Calculated properties

Task: estimate the DD-RSH-CAM with spin-orbit coupling result for gamma-diindium triselenide.
Answer: computed DD-RSH-CAM minimum direct gap minus fundamental gap 0.00 eV

Task: estimate the DD-RSH-CAM with spin-orbit coupling result for Al$_2$MgGeN$_4$ (I$\bar{4}$2m, no. 121).
Answer: computed DD-RSH-CAM minimum direct gap minus fundamental gap 0.00 eV

Q: What does DD-RSH-CAM give for aluminum monosulfide (R3m, no. 160)?
A: The computed DD-RSH-CAM minimum direct gap minus fundamental gap is 1.10 eV.

Q: What does DD-RSH-CAM with spin-orbit coupling give for scandium pyrogermanate (Fd$\bar{3}$m, no. 227)?
A: The computed DD-RSH-CAM minimum direct gap minus fundamental gap is 0.12 eV.